DFT results

Q: What does r2SCAN+rVV10 give for C$_{17}$H$_{11}$Cl$_6$NO$_4$ (space group P$\bar{1}$, #2)?
A: The Bader volume averaged over C sites is 8.0 Å3, the Bader volume averaged over H sites is 6.4 Å3, the Bader volume averaged over O sites is 15.8 Å3, the Bader volume averaged over N sites is 11.2 Å3 and the Bader volume averaged over Cl sites is 29.7 Å3.

Q: What does DFT (r2SCAN) give for Mg$_3$Rh (space group Pmmn, #59)?
A: The Bader volume averaged over Mg sites is 6.8 Å3 and the Bader volume averaged over Rh sites is 48.9 Å3.

Task: estimate the DFT (r2SCAN) result for Sm$_2$MnGa$_6$ (space group Fm$\bar{3}$m, #225).
Answer: Bader volume averaged over Sm sites 19.1 Å3, Bader volume averaged over Mn sites 13.9 Å3 and Bader volume averaged over Ga sites 19.8 Å3

Q: What does DFT (r2SCAN) give for Y$_2$TiGe$_2$ (space group P4/mbm, #127)?
A: The Bader volume averaged over Y sites is 16.7 Å3, the Bader volume averaged over Ti sites is 19.7 Å3 and the Bader volume averaged over Ge sites is 28.2 Å3.

Task: estimate the DFT (r2SCAN) result for Sr$_2$Au$_3$In$_4$Sn (space group P$\bar{4}$m2, #115).
Answer: Bader volume averaged over Sr sites 20.9 Å3, Bader volume averaged over Au sites 30.5 Å3, Bader volume averaged over In sites 23.9 Å3 and Bader volume averaged over Sn sites 28.4 Å3

Q: What does DFT (r2SCAN) give for PtAuIn2 (space group P-3m1)?
A: The Bader volume averaged over Pt sites is 23.3 Å3, the Bader volume averaged over Au sites is 24.4 Å3 and the Bader volume averaged over In sites is 18.9 Å3.

Q: What does r2SCAN+rVV10 give for monoclinic C13H8AuN3S2 (space group C2)?
A: The Bader volume averaged over Au sites is 19.9 Å3, the Bader volume averaged over C sites is 10.8 Å3, the Bader volume averaged over N sites is 17.3 Å3, the Bader volume averaged over H sites is 6.0 Å3 and the Bader volume averaged over S sites is 28.4 Å3.

Task: estimate the DFT (r2SCAN) result for Sr$_3$Ga$_5$ (space group Cmcm, #63).
Answer: Bader volume averaged over Sr sites 20.7 Å3 and Bader volume averaged over Ga sites 27.9 Å3

Task: estimate the DFT (r2SCAN) result for LaScGe (space group I4/mmm).
Answer: Bader volume averaged over La sites 27.0 Å3, Bader volume averaged over Sc sites 16.4 Å3 and Bader volume averaged over Ge sites 34.8 Å3

Task: estimate the r2SCAN+rVV10 result for P$_2$S$_7$ (space group P2$_1$/c, #14).
Answer: Bader volume averaged over P sites 10.2 Å3 and Bader volume averaged over S sites 28.4 Å3

Q: What does r2SCAN+rVV10 give for IrSbBr6 (space group C2)?
A: The Bader volume averaged over Ir sites is 16.4 Å3, the Bader volume averaged over Sb sites is 20.6 Å3 and the Bader volume averaged over Br sites is 34.0 Å3.

Task: estimate the DFT (r2SCAN) result for Y$_2$FeGe$_2$ (space group C2/m, #12).
Answer: Bader volume averaged over Y sites 16.7 Å3, Bader volume averaged over Fe sites 16.8 Å3 and Bader volume averaged over Ge sites 25.9 Å3

Q: What does DFT (r2SCAN) give for ZrGa$_2$Al (space group P4/mmm, #123)?
A: The Bader volume averaged over Zr sites is 15.3 Å3, the Bader volume averaged over Ga sites is 19.0 Å3 and the Bader volume averaged over Al sites is 14.7 Å3.

Q: What does DFT (r2SCAN) give for Ba3Ag9Al2 (space group Immm)?
A: The Bader volume averaged over Ba sites is 29.0 Å3, the Bader volume averaged over Ag sites is 25.3 Å3 and the Bader volume averaged over Al sites is 17.5 Å3.

Task: estimate the r2SCAN+U result for AgNiIrF$_6$ (space group P$\bar{3}$1c, #163).
Answer: Bader volume averaged over Ag sites 20.3 Å3, Bader volume averaged over Ni sites 9.0 Å3, Bader volume averaged over Ir sites 14.5 Å3 and Bader volume averaged over F sites 13.8 Å3

Task: estimate the DFT (r2SCAN) result for K2CaCd2O4 (space group C2/m).
Answer: Bader volume averaged over K sites 19.9 Å3, Bader volume averaged over Ca sites 12.1 Å3, Bader volume averaged over Cd sites 20.8 Å3 and Bader volume averaged over O sites 16.1 Å3

Task: estimate the DFT (r2SCAN) result for In4Sn2Bi (space group R-3m).
Answer: Bader volume averaged over In sites 26.4 Å3, Bader volume averaged over Sn sites 28.3 Å3 and Bader volume averaged over Bi sites 31.1 Å3

Task: estimate the DFT (r2SCAN) result for NaSiH$_3$ (space group Pnma, #62).
Answer: Bader volume averaged over Na sites 9.9 Å3, Bader volume averaged over Si sites 18.3 Å3 and Bader volume averaged over H sites 11.8 Å3

Task: estimate the r2SCAN+rVV10 result for RbMnScSe$_3$ (space group Cmcm, #63).
Answer: Bader volume averaged over Rb sites 27.6 Å3, Bader volume averaged over Mn sites 13.6 Å3, Bader volume averaged over Sc sites 10.9 Å3 and Bader volume averaged over Se sites 35.5 Å3

Task: estimate the r2SCAN+rVV10 result for C$_8$H$_{14}$N$_2$O$_9$Sr (space group C2/c, #15).
Answer: Bader volume averaged over Sr sites 16.7 Å3, Bader volume averaged over C sites 6.4 Å3, Bader volume averaged over O sites 17.2 Å3, Bader volume averaged over N sites 11.2 Å3 and Bader volume averaged over H sites 4.1 Å3

Task: estimate the DFT (r2SCAN) result for CePdSb$_2$ (space group P4/nmm, #129).
Answer: Bader volume averaged over Ce sites 21.5 Å3, Bader volume averaged over Pd sites 19.4 Å3 and Bader volume averaged over Sb sites 29.4 Å3

Q: What does DFT (r2SCAN) give for Li$_3$Au$_3$In$_2$ (space group R3m, #160)?
A: The Bader volume averaged over Li sites is 3.7 Å3, the Bader volume averaged over Au sites is 28.7 Å3 and the Bader volume averaged over In sites is 21.0 Å3.

Task: estimate the r2SCAN+rVV10 result for C$_8$H$_{24}$Cl$_2$S$_2$Sb$_2$Sn (space group P2$_1$/c, #14).
Answer: Bader volume averaged over Sn sites 14.8 Å3, Bader volume averaged over C sites 13.0 Å3, Bader volume averaged over Sb sites 18.0 Å3, Bader volume averaged over H sites 6.4 Å3, Bader volume averaged over S sites 33.0 Å3 and Bader volume averaged over Cl sites 31.7 Å3

Task: estimate the DFT (r2SCAN) result for Ni$_5$Pt$_6$Ga (space group Cmmm, #65).
Answer: Bader volume averaged over Ni sites 10.0 Å3, Bader volume averaged over Pt sites 16.7 Å3 and Bader volume averaged over Ga sites 10.1 Å3

Task: estimate the r2SCAN+rVV10 result for C$_8$H$_8$CdN$_6$S$_2$ (space group P2$_1$/c, #14).
Answer: Bader volume averaged over Cd sites 15.5 Å3, Bader volume averaged over C sites 10.3 Å3, Bader volume averaged over N sites 15.4 Å3, Bader volume averaged over H sites 5.3 Å3 and Bader volume averaged over S sites 28.9 Å3

Q: What does DFT (r2SCAN) give for Pd$_5$Pt$_2$Cu$_4$ (space group C2/m, #12)?
A: The Bader volume averaged over Pd sites is 14.9 Å3, the Bader volume averaged over Pt sites is 17.0 Å3 and the Bader volume averaged over Cu sites is 10.9 Å3.

Q: What does DFT (r2SCAN) give for Mg$_6$In$_3$Al (space group P$\bar{3}$m1, #164)?
A: The Bader volume averaged over Mg sites is 13.7 Å3, the Bader volume averaged over In sites is 36.0 Å3 and the Bader volume averaged over Al sites is 35.3 Å3.

Q: What does r2SCAN+U give for Ca$_2$VO$_3$ (space group Immm, #71)?
A: The Bader volume averaged over Ca sites is 11.0 Å3, the Bader volume averaged over V sites is 10.9 Å3 and the Bader volume averaged over O sites is 13.8 Å3.

Task: estimate the r2SCAN+rVV10 result for CoPdSe4 (space group P2/m).
Answer: Bader volume averaged over Co sites 10.3 Å3, Bader volume averaged over Pd sites 15.8 Å3 and Bader volume averaged over Se sites 21.7 Å3

Q: What does r2SCAN+rVV10 give for Sr4BiTe3 (space group Pm-3m)?
A: The Bader volume averaged over Sr sites is 20.9 Å3, the Bader volume averaged over Bi sites is 55.7 Å3 and the Bader volume averaged over Te sites is 53.5 Å3.

Q: What does DFT (r2SCAN) give for SrAgSn$_2$ (space group Cmcm, #63)?
A: The Bader volume averaged over Sr sites is 20.2 Å3, the Bader volume averaged over Ag sites is 24.3 Å3 and the Bader volume averaged over Sn sites is 31.5 Å3.

Task: estimate the DFT (r2SCAN) result for Ba$_2$Pd$_4$CuSb$_3$ (space group P$\bar{4}$m2, #115).
Answer: Bader volume averaged over Ba sites 25.5 Å3, Bader volume averaged over Pd sites 22.2 Å3, Bader volume averaged over Cu sites 16.7 Å3 and Bader volume averaged over Sb sites 25.6 Å3